Q: What does PBEsol on rescaled r2SCAN geometries give for a freestanding 0.57 nm (001) film of TaP in I4₁md, #109 (4 atomic planes, different top and bottom terminations (top: Ta), ordered array of 9 O adatoms per nm² on the upper surface) (remark: this method missed its lab check on elements' work functions)?
A: The WF (avg. of top and bottom faces) is 5.33 eV.

Q: What does rev-vdW-DF2 give for an adlayer of Cp on Al/Cu-terminated θ-CuAl2(101) (1.41 nm² cell)?
A: The Φ at 0.7 adsorbates per nm² is 4.35 eV, the mean atoms-in-molecules (Bader) net charge per adsorbate at 0.7 per square nanometre is -0.61 e, the Φ at 1.4 adsorbates per nm² is 4.21 eV, the mean atoms-in-molecules (Bader) net charge per adsorbate at 1.4 per square nanometre is -0.64 e, the Φ at 2.1 adsorbates per nm² is 4.10 eV and the mean atoms-in-molecules (Bader) net charge per adsorbate at 2.1 per square nanometre is -0.65 e.

Task: estimate the PBEsol on rescaled r2SCAN geometries result for a freestanding [110]-oriented nanowire, 0.48 nm in diameter, of W₂N in I4₁/amd, #141 (9 atoms per unit cell, composition W₆N₃) (remark: this method missed its lab check on elements' work functions; partly reconstructed from the ideal cut).
Answer: Φ 3.94 eV

Q: What does PBEsol on rescaled r2SCAN geometries give for a freestanding [0001]-oriented nanowire, 0.87 nm in diameter, of NbSi₂ in P6₂22, #180 (27 atoms per unit cell, composition Nb₉Si₁₈) (remark: this method missed its lab check on elements' work functions; partly reconstructed from the ideal cut)?
A: The Φ is 4.20 eV.

Task: estimate the PBEsol on rescaled r2SCAN geometries result for a freestanding 5.05 nm (110) film of AlRh in Pm3̄m, #221 (24-layer slab) (remark: this method missed its lab check on elements' work functions).
Answer: Φ 4.99 eV

Q: What does r2SCAN on rescaled PBEsol geometries give for a freestanding 2.94 nm (100) film of Co in Fm3̄m, #225 (17-layer slab) (remark: this method missed its lab check on elements' work functions)?
A: The Φ is 4.35 eV.

Task: estimate the r2SCAN+rVV10 result for initially clean cubic TaN(100) after adsorption of 7.8 H atoms per nm² (A = 0.77 nm² per surface cell) (remark: a rebuilt layer, which a real surface needn't reach; r2SCAN+rVV10's magnetism here may be an artefact; the starting surface has a lower form).
Answer: WF 3.51 eV and work function change relative to the unmodified surface 0.38 eV

Q: What does RPBE on rescaled r2SCAN geometries give for a freestanding 0.72 nm (100) film of Ta₂Si in I4/mcm, #140 (7-atomic-layer slab with two Si-terminated surfaces) (remark: this method missed its lab check on elements' work functions)?
A: The Φ is 4.51 eV.